DFT results

Crystal; Symmetry; Case; Method; Remark; Result
bare CaO(100); -; reaction Ca* + BCl3(g) → [1 B in Ca's place, with 1 Cl adsorbed]* + CaCl2(g) at a top Ca atom (originally bonded to 5 O), 1.37 nm² cell; RPBE//r2SCAN+rVV10; not checked against measurements; reaction energy of the conversion -1.48 eV
AlTa4C3 MAX phase; -; r2SCAN structure; HSE; -; "product ρλ of resistivity and mean free path (constant mean free path, along a) 16.2 ×10⁻¹⁶ Ω m²; product ρλ of resistivity and mean free path (constant mean free path, along c) 22.7 ×10⁻¹⁶ Ω m²; product ρλ of resistivity and mean free path (constant mean free path, from the conductivity's mean over directions) 17.9 ×10⁻¹⁶ Ω m²"
Fe + Cu system (two neutral atoms in free space); -; lowest electronic state found, classical scattering by the repulsive part of the potential, Cu striking Fe at rest, by laboratory energy; scalar-relativistic r2SCAN; not checked against measurements; "nuclear stopping cross section (at 214 eV) 347 eV Å²; nuclear stopping cross section (at 641 eV) 641 eV Å²; nuclear stopping cross section (at 2138 eV) 1140 eV Å²; nuclear stopping cross section (at 6414 eV) 1810 eV Å²"
the reaction RuH2(PF3)* → RuH(PF3)* + H* on Al-terminated RuAl(100); -; -; harmonic transition-state theory on rev-vdW-DF2; this method missed its lab check on barriers; "log10 of the forward rate constant in s⁻¹ (200 °C) 3.7; log10 of the forward rate constant in s⁻¹ (300 °C) 5.5; log10 of the forward rate constant in s⁻¹ (400 °C) 6.7; log10 of the backward rate constant in s⁻¹ (300 °C, per site at unit coverages) 11.1"
amorphous In2O3; -; "O atom (bonded to 3 In; 3.15 Å from the defect) at an O vacancy holding two H (charge +2; as one H on metal and a hydroxyl; the missing O was bonded to 4 In; nearest metals In at 2.0 Å, In at 2.3 Å, In at 2.4 Å, In at 3.0 Å and In at 3.7 Å)"; r²SCAN; "such values missed their lab check; a learned potential made the glass"; "quadrupole coupling C_Q of ¹⁷O 4.37 MHz; field-gradient asymmetry η 0.48"
Pmn21-HfO2 (polar orthorhombic) as a freestanding (010) slab 5 cation layers thick; -; indexed on a 3.4 × 5.1 × 3.8 Å cell, bare; r2SCAN+rVV10; not checked against measurements; "polar displacement in the film's middle as a share of the bulk's (along the bulk's direction) 89 %; polar displacement of the cations relative to the anions in the film's middle (in-plane magnitude) 0.281 Å; polar displacement of the cations relative to the anions in the film's middle (out-of-plane magnitude) 0.004 Å"
O dangling bond (back-bonded to two Hf atoms) with added H near the amorphous HfO2/monolayer WSe2 interface; -; 1.6 Å into the amorphous HfO2 from interface 1; HISS; "one site in one model; a lower structure may be missing; not checked against measurements"; passivation reaction energy (negative if exothermic) exchanging atoms with H2 molecules (Fermi level at mid-gap of monolayer WSe2) -1.16 eV
In-Ga-Zn oxide (amorphous, 5:1:3 metal atomic ratio); -; nearest metal to an H on metal at an O vacancy holding one H (charge +1); r²SCAN; "such values missed their lab check, which had only other elements; a learned potential made the glass; some sites aren't minima in HSE06; some sites include a lasting rearrangement of the glass"; "size of the quadrupole coupling C_Q of ¹¹⁵In (mean over 6 sites where that is In) 237 MHz; size of the quadrupole coupling C_Q of ¹¹⁵In (lowest of 6 sites where that is In) 164 MHz; size of the quadrupole coupling C_Q of ¹¹⁵In (highest of 6 sites where that is In) 282 MHz; scatter (1σ) of the size of the quadrupole coupling C_Q of ¹¹⁵In (over 6 sites where that is In) 46 MHz; size of the quadrupole coupling C_Q of ¹¹⁵In (mean over the 3 sites where it's bonded to 4 O and 1 H) 236 MHz; size of the quadrupole coupling C_Q of ¹¹⁵In (mean over the 3 sites where it's bonded to 5 O and 1 H) 239 MHz"
reaction Ru(EtCp)(dmpd)* → Ru(cyclo[C(CHCH3)CHCHCHCH])(dmpd)* + H* on Ru(0001) precovered with 7.5 NH per nm²; -; 1.59 nm² cell, dmpd: 2,4-dimethylpentadienyl; optB88-vdW//rev-vdW-DF2; the same calculation in rev-vdW-DF2 missed its lab check on clean surfaces' barriers; activation barrier from the adsorbed reactant 0.98 eV
amorphous Ga2O3; -; "Ga atom (bonded to 4 O and 1 H; to 5 O without the defect; 2.04 Å from the defect) at an O vacancy holding one H (charge +1; as H on metal; the missing O was bonded to 3 Ga; nearest metals Ga at 1.7 Å, Ga at 2.0 Å, Ga at 2.0 Å, Ga at 2.9 Å and Ga at 3.1 Å)"; r²SCAN; "such values missed their lab check; a learned potential made the glass"; "quadrupole coupling C_Q of ⁷¹Ga 5.6 MHz; field-gradient asymmetry η 0.41"
gas-phase insertion pathway from MoO2I2 + SiCl2 to MoO2(SiCl2I)I; -; -; transition-state theory with Eckart tunneling on PBE0-D3(BJ)//ωB97X-D3(BJ); "the same calculation in ωB97M-V missed its lab check on rates; a lower saddle may exist; overstated, as the saddle lies below the reactants; may be far slower at low pressure"; "log10 of the rate constant in cm³ molecule⁻¹ s⁻¹ (100 °C, high-pressure limit) -9.6; log10 of the rate constant in cm³ molecule⁻¹ s⁻¹ (200 °C, high-pressure limit) -9.6; log10 of the rate constant in cm³ molecule⁻¹ s⁻¹ (300 °C, high-pressure limit) -9.5; log10 of the rate constant in cm³ molecule⁻¹ s⁻¹ (400 °C, high-pressure limit) -9.6"
bare Cu(111) versus amorphous Al2O3 with 7.2 OH per nm²; -; initial uptake of isopropoxodimethylaluminium with no inhibitor, precursor at 10 Pa; transition-state theory on optB88-vdW//r2SCAN+rVV10 (no better than guessing on published processes); "r2SCAN+rVV10 missed its lab check on sticking probabilities; first steps on ideal surfaces, not a film's selectivity; one patch of a glass that a learned potential made; the slab has a lower form; this approach missed its lab check on selectivity; uptake on Al2O3 may be too high; uptake on Cu(111) may be too high"; "log10 of the uptake rate on Cu(111) over that on Al2O3 (150 °C) -0.1; log10 of the uptake rate on Cu(111) over that on Al2O3 (250 °C) -0.6"
OH/H-terminated Si(100)-(2×1), one of each per dimer, with all OH groups on the same side of the dimer row; -; reaction O-H* + SiH2(NEt2)2 → O-SiH2(NEt2)* + HNEt2 (first ligand exchange), 1.18 nm² cell; r2SCAN+rVV10; "this method missed its lab check on barriers; crowded by its periodic images"; "activation barrier (from the adsorbed state) 0.29 eV; transition-state energy (relative to the separated reactants) -0.53 eV; reverse barrier (from the adsorbed products) 0.81 eV"
bare, unpassivated (100) MgO; -; N atom (bonded to 2 C and Zr) of intact adsorbed Zr(NEtMe)4, coverage 0.71 per nm²; HSE06 ΔSCF on r2SCAN+rVV10 geometries; not checked against measurements; core-level N 1s binding-energy shift (relative to N bonded to 2 C and Zr in gaseous Zr(NEtMe)4) -0.93 eV
NH2 substituting for S in freestanding monolayer 2H-MoS2; -; -; r2SCAN+rVV10; such values missed their lab check; "transition level above valence band (+1/0) 0.64 eV; transition level below conduction band (+1/0) 1.13 eV; transition level relative to the vacuum level (+1/0) -5.52 eV; transition level above valence band (0/-1) 1.92 eV; transition level below conduction band (0/-1) -0.15 eV; transition level relative to the vacuum level (0/-1) -4.24 eV"
L12-ordered Au3Cu; -; -; r²SCAN; not checked against measurements; squared Drude plasma energy 55.9 eV²
Ti2TlC; P63/mmc; r2SCAN structure; r2SCAN + Boltzmann transport with a constant mean free path; "this method missed its lab check; so anisotropic that a polycrystal's value can lie far from the mean"; "ordinary weak-field Hall coefficient at 295 K (negative if electron-like) (field along a) 2.65 ×10⁻¹⁰ m³/C; ordinary weak-field Hall coefficient at 295 K (negative if electron-like) (field along c) 4.69 ×10⁻¹⁰ m³/C; ordinary weak-field Hall coefficient at 295 K (negative if electron-like) (averaged over directions) 3.33 ×10⁻¹⁰ m³/C"
otherwise H-covered Si(001)-2×1; -; "reaction C2H4(g) → C2H4* (addition to dangling bonds; one C atom bonds to each site) at the two atoms of one dimer (bare Ge and bare Ge), 2.36 nm² cell"; HSE06-D3(BJ)//r2SCAN+rVV10; not checked against measurements; "adsorption energy before reaction (negative if bound) -0.73 eV; reaction energy (from the separated reactants to the product) -1.65 eV"
amorphous InGaZnO4; -; "In atom (with a share of the trapped electrons; neighbours O at 2.16, 2.21, 2.32 and 2.33 Å; nearest metal Zn at 2.73 Å; 1.9 Å from the defect) at an O vacancy (charge 0; the missing O was bonded to 2 In, 1 Ga and 1 Zn; nearest metals In at 1.9 Å, Zn at 2.0 Å, Ga at 2.0 Å, In at 2.1 Å and Zn at 3.3 Å)"; r²SCAN; "not checked against measurements; a learned potential made the glass; with the core hole its sign may differ"; "initial-state In 1s binding-energy shift (relative to its element's mean in the defect-free film) 0.67 eV; initial-state In 1s binding-energy shift (relative to the same atom without the defect) -0.14 eV"
amorphous In-Ga-Zn oxide (In:Ga:Zn = 4:2:3); -; "O atom (bonded to 2 In and 2 Zn; 2.98 Å from the defect) at interstitial H (charge +1; as a hydroxyl; nearest metals Zn at 2.2 Å, Zn at 2.6 Å, In at 2.6 Å, In at 2.7 Å and In at 2.8 Å)"; HSE06 on r2SCAN geometries; "such values missed their lab check; a learned potential made the glass; the sign means little, as η is near 1"; quadrupole coupling C_Q of ¹⁷O -1.95 MHz
decomposition of surface-bound CHOH to surface-bound COH and hydrogen adatom on Mo(321); -; -; optB88-vdW//rev-vdW-DF2; the same calculation in rev-vdW-DF2 missed its lab check; activation barrier from the adsorbed reactant 0.42 eV
amorphous ternary oxide containing gallium and zinc in a mole ratio of 5 to 1; -; "H atom (neighbours Ga at 1.68 Å (which has 4 O), Zn at 1.79 Å (3 O); nearest O at 2.45 and 2.63 Å; H at 2.29 Å) at an O vacancy holding two H (charge 0; as two H on metals; the missing O was bonded to 2 Ga and 2 Zn; nearest metals Zn at 1.8 Å, Ga at 2.0 Å, Ga at 2.1 Å, Zn at 2.3 Å and Ga at 3.3 Å)"; HSE06 on r2SCAN geometries; "such values missed their lab check, which had only other elements; a learned potential made the glass"; "quadrupole coupling C_Q of ²H 0.075 MHz; field-gradient asymmetry η 0.11"
Me-amd* + SiH* formation from SiHN(C(CH3)(NCH3))(CH3)* on a (111)-oriented Cu surface; -; Me-amd: N,N'-dimethylacetamidinate; r2SCAN+rVV10//rev-vdW-DF2; not checked against measurements; reaction energy (each species adsorbed separately) 0.21 eV
a-SiO2 slab with 4.1 surface OH per nm²; -; "reaction O-H* + RuO4 → O-RuO3(OH)* at a full inhibitor layer of butylphosphonic acid (bound by BuPO3H2 + OH* → PC4H10O3* + H2O; 3.4 per nm²), 1.45 nm² cell, gas at 10 Pa"; transition-state theory on r2SCAN+rVV10; "not checked against measurements; one patch of a glass that a learned potential made; the slab has a lower form; with estimated vibrations"; "log10 of the prefactor of the reaction from the adsorbed state in s⁻¹ (250 °C) 11.2; log10 of the rate constant of the reaction from the adsorbed state in s⁻¹ (250 °C) -6.5"
wurtzite AlN; P63mc; C on N's site, net spin 1 μB at charge 0 and 0 μB at charge -1; r2SCAN + one-dimensional multiphonon theory with HSE06 coupling; "this level is far from its measurements; from an extrapolated curve; other routes probably dominate; near or past the s-wave limit, so it only shows fast capture; such values missed their lab check badly, and real capture can be far faster"; direct multiphonon capture cross-section at 300 K (hole capture at charge -1) 3.1e-14 cm²
parallel bilayer of BN in Ab Ab stacking; -; at +4% biaxial strain, sites lettered from the bottom, anions in capitals; rev-vdW-DF2; "not checked against measurements; sensitive to the choice of valence shells"; "energy relative to Ab Bc stacking 30.14 meV per unit cell; interlayer spacing between the facing atomic planes 3.604 Å"
SiBr2I/TiSi(210) adsorption system (Si-terminated surface, crystal axes chosen so that b < c < a); -; -; RPBE//rev-vdW-DF2; "the same calculation in rev-vdW-DF2 missed its lab check; some starts fell apart, so it may be short-lived"; formation energy (against HBr(g), SiH4(g), HI(g) and H2(g)) -2.84 eV
a shorted capacitor of tetragonal (P4mm) KNbO3 (001) between Au(001) electrodes; -; 17 cation planes thick, ending in KO, fcc Au strained to fit the film, abrupt single-domain model, at the interface that the polarization points away from; r2SCAN+rVV10; not checked against measurements; "distance from the film's outermost cations to the electrode's first plane 2.63 Å; buckling of the electrode's first plane 0.61 Å; Bader charge of the nearer half of the electrode 1.41 e/nm²; mean Bader charge of the film's outermost O -1.08 e; greatest height of the film's O beyond its outermost cations 0.27 Å"
amorphous ternary oxide containing indium and gallium in a mole ratio of 1 to 5; -; "In atom (neighbours O at 2.08, 2.11, 2.11, 2.11 and 2.35 Å; nearest metal Ga at 3.17 Å; 2.85 Å from the defect) at an O vacancy holding two H (charge +1; as two H on metals; the missing O was bonded to 1 In and 3 Ga; nearest metals Ga at 2.1 Å, Ga at 2.3 Å, In at 2.3 Å, Ga at 2.9 Å and In at 3.6 Å)"; LAK on r2SCAN geometries; "a learned potential made the glass; the structure isn't a minimum in HSE06; this form is never the stable one in HSE06"; "net s spin on the atom (in its PAW sphere) -0.002 electrons; net p spin on the atom (in its PAW sphere) -0.003 electrons; net d spin on the atom (in its PAW sphere) -0.001 electrons"
decomposition of CHNH2* into NH2* + CH* on the Si-terminated (021) facet of TiSi2 in the C49 structure (cell axes a < c < b); -; -; optB88-vdW//rev-vdW-DF2; not checked against measurements; reaction energy (each species adsorbed separately) -1.62 eV
amorphous Ga-Zn oxide (Ga:Zn = 2:1); -; metal with a share of the trapped electrons at an O vacancy (charge 0); HSE06 ΔSCF on r2SCAN geometries; "not checked against measurements; a learned potential made the glass; some sites include a lasting rearrangement of the glass"; "core-level Ga 2p binding-energy shift (relative to its element's mean in the defect-free film, mean over 11 sites where that is Ga) -0.65 eV; core-level Ga 2p binding-energy shift (relative to its element's mean in the defect-free film, lowest of 11 sites where that is Ga) -1.46 eV; core-level Ga 2p binding-energy shift (relative to its element's mean in the defect-free film, highest of 11 sites where that is Ga) -0.20 eV; scatter (1σ) of the core-level Ga 2p binding-energy shift (over 11 sites where that is Ga) 0.45 eV; core-level Ga 2p binding-energy shift (relative to its element's mean in the defect-free film, mean over the 8 sites where it's bonded to 3 O) -0.51 eV; core-level Ga 2p binding-energy shift (relative to its element's mean in the defect-free film, mean over the 3 sites where it's bonded to 4 O) -1.01 eV"
hydrogen atom transfer from adsorbed BHN(C(CH3)(NCH(CH3)2))(CH(CH3)2) to the Co(0001) surface leaving adsorbed BN(C(CH3)(NCH(CH3)2))(CH(CH3)2); -; -; harmonic transition-state theory on r2SCAN+rVV10//rev-vdW-DF2; "the same calculation in rev-vdW-DF2 missed its lab check on barriers; its magnetic state may differ from rev-vdW-DF2's"; "log10 of the forward rate constant in s⁻¹ (200 °C) 6.0; log10 of the forward rate constant in s⁻¹ (300 °C) 7.1; log10 of the forward rate constant in s⁻¹ (400 °C) 7.9; log10 of the backward rate constant in s⁻¹ (300 °C, per site at unit coverages) 4.2"